{"formula": "Y2SiTe", "sg": "R-3m", "xc": "r²SCAN+rVV10", "density of states at the Fermi level [per eV per atom]": 0.12}
{"formula": "strontium lutetium oxide", "sg": "Fd3̄m", "xc": "r2SCAN", "ratio of bulk modulus to shear modulus": 2.98, "longitudinal sound velocity vL [km s⁻¹]": 4.91, "transverse speed of sound [km s⁻¹]": 2.36, "average sound velocity [km s⁻¹]": 2.66, "Debye temperature TD [K]": 315, "amorphous limit of the lattice thermal conductivity [W/mK]": 0.85}
{"formula": "Ni₂PdPt₈", "sg": "C2/m", "xc": "r2SCAN", "Ni–Pt nearest-neighbor distance [Å]": 2.61, "Pd–Pt nearest-neighbor distance [Å]": 2.74}
{"formula": "RhGe4", "sg": "P3121", "xc": "r2SCAN", "bulk modulus B [GPa]": 109}